Calculated properties

Calculations on a (0001) slab of C2Hf3In2 (R-3m) with r2SCAN yield a surface energy of 0.59 J/m2.